Calculated properties

DD-PBE0 run on H interstitial defect in a low-density amorphous InGaZnO4 network (5.53 g cm⁻³), site mean (remark: a learned potential made the glass; not checked against measurements) finished: smallest single-jump barrier for the proton to move to another O, charge +1 = 0.70 eV
HSE06 on r2SCAN geometries run on a-In-Zn-O (cation ratio In:Zn = 1:3), O atom (bonded to 4 Zn at 1.90 to 2.06 Å), pristine, quenched model 2 (remark: such values missed their lab check; a learned potential made the glass) finished: ¹⁷O quadrupole coupling constant (C_Q) = 1.58 MHz
scalar-relativistic CCSD(T) run on isolated system of one neutral helium atom and one neutral argon atom, zero of energy at infinitely separated atoms, lowest electronic state obtained (remark: the same calculation in r2SCAN missed its lab check on noble gases' repulsion below 80 eV) finished: interatomic potential energy U(r) at r = 0.25 Å = 623.1 eV, interatomic potential energy U(r) at r = 0.3 Å = 440.5 eV, interatomic potential energy U(r) at r = 0.35 Å = 317.7 eV, interatomic potential energy U(r) at r = 0.4 Å = 232.2 eV, interatomic potential energy U(r) at r = 0.45 Å = 172.0 eV, interatomic potential energy U(r) at r = 0.5 Å = 129.3 eV
r2SCAN run on Ag (Fm-3m), free-standing 1.19 nm thick (111) film, 5 atomic layers, 300 K, current along [10-1] (remark: not checked against measurements) finished: ballistic-limit G/W (chemical potential shift Δμ = -0.2 eV) = 13.8 G₀/nm, ballistic-limit G/W (chemical potential shift Δμ = -0.1 eV) = 14.0 G₀/nm, ballistic-limit G/W (chemical potential shift Δμ = +0.1 eV) = 14.2 G₀/nm, ballistic-limit G/W (chemical potential shift Δμ = +0.2 eV) = 14.2 G₀/nm
rev-vdW-DF2 run on F adatom on Rh(111) precovered with 15.9 Si atoms per nm², in-plane cell area 1.01 nm² finished: total net Bader charge summed over the adsorbate atoms = -0.87 e, work function change upon adsorption, ΔΦ = 0.10 eV, harmonic ν_max of the adsorbate = 608 cm-1
rev-vdW-DF2 run on dissociation of adsorbed SiBr2Cl into SiBrCl* and Br* on Si-terminated C54 TiSi2(111) (remark: not checked against measurements) finished: reaction energy for separately adsorbed reactants and products = -0.05 eV
r2SCAN+rVV10//rev-vdW-DF2 run on reaction Ni(Me-amd)2(g) + 2/3 Si3H8(g) → NiSi2(s) + 2 CH3NC(CH3)NCH2(g) + 11/3 H2(g), Me-amd: N,N'-dimethylacetamidinate (remark: this method missed its lab check, putting depositions too far uphill) finished: electronic energy of reaction = 0.59 eV, reaction free energy at 200 °C with each gas at 1 bar = -2.10 eV, reaction free energy at 300 °C with each gas at 1 bar = -2.57 eV, reaction free energy at 400 °C with each gas at 1 bar = -3.05 eV
ωB97M-V//ωB97X-D3(BJ) run on the gas-phase dissociation SnH2(PMe3)⁺ → SnH2⁺ (as loosely held pieces) + PMe3 (remark: not checked against measurements) finished: energy change on dissociation at 0 K = 2.06 eV
ωB97M-V//ωB97X-D3(BJ) run on dissociative ionization of gas-phase NbF2Cl3 by electron impact to give NbF2Cl2⁺ + Cl + 2e⁻ (remark: not checked against measurements) finished: reaction threshold energy from thermochemistry at 0 K = 11.26 eV
ωB97X-D3(BJ) run on TS for the homogeneous vapor-phase exchange of ligands that converts Ti(CH3)Cl3 and Si2H6 into TiHCl3 and CH3SiH2SiH3, singlet PES finished: imag. freq. (abs. value) = 286 cm-1, Ti–Si bond length (additional bond between the reactants) = 2.53 Å, bond order (Mayer) of the additional Ti···Si bonding interaction between the reactants = 0.53, Ti–H bond length (additional bond between the reactants) = 2.14 Å, bond order (Mayer) of the additional Ti···H bonding interaction between the reactants = 0.19, Hirshfeld charge of the first reactant fragment = -0.13 e
PBEsol ΔSCF on r2SCAN+rVV10 geometries run on dried a-SiO2 with strained, exposed Si atoms and 1.4 free OH groups per nm², C atom (bonded to H, 2 C and Hf; one of 8 alike) of intact adsorbed Hf(MeCp)2Me(OMe), coverage 0.69 × 10¹⁴ cm⁻² (remark: not checked against measurements; one small patch, and a learned potential made the glass; the surface is metastable, as it has a lower form) finished: core-level C 1s binding-energy shift (relative to C bonded to H, 2 C and Hf in gaseous Hf(MeCp)2Me(OMe), 1.41, 1.42 and 2.53 Å from its heavy neighbours) = -0.10 eV
rev-vdW-DF2 run on HfSi(210) slab (bulk axes b < c < a) with a layer of Br adatoms on its Si-terminated surface, in-plane cell area 1.07 nm² finished: surface work function at 7.5 adsorbates/nm² = 5.53 eV, average Bader charge per adsorbate at a coverage of 7.5 nm⁻² = -0.53 e, surface work function at 8.4 adsorbates/nm² = 5.63 eV, average Bader charge per adsorbate at a coverage of 8.4 nm⁻² = -0.52 e, surface work function at 9.4 adsorbates/nm² = 5.44 eV, average Bader charge per adsorbate at a coverage of 9.4 nm⁻² = -0.52 e
optB88-vdW//rev-vdW-DF2 run on H adatom on Ir(111) precovered with 5.0 O atoms per nm², in-plane cell area 1.61 nm² (remark: the same calculation in rev-vdW-DF2 missed its lab check on clean surfaces; the clean surface's cell may differ in width) finished: change in adsorption energy relative to the clean surface (positive = weaker binding) = 0.11 eV
r2SCAN run on interstitial Al in a-SiCN:H with 21 at.% H, electron chemical potential at midgap (remark: not checked against measurements; the glass is a bond-switching model; no lower charge was tried; the guest binds to a flaw of the glass in some cells; an electronic state is unsure) finished: stable charge state q = 0.00 e
ωB97M-V//ωB97X-D3(BJ) run on anion dissociation (GeF2Cl2⁻ → GeF2Cl + Cl⁻, gas phase) (remark: not checked against measurements) finished: energy change on dissociation at 0 K = 2.21 eV
r2SCAN+rVV10 run on bare Mo(110) surface, Mo(CO)6 adsorbed on a full inhibitor layer of ethanol (bound by EtOH → C2H5O* + ½ H2; 5.9 per nm²), A = 1.54 nm² per cell (remark: not checked against measurements) finished: adsorption energy of the intact molecule, negative when bound = -0.39 eV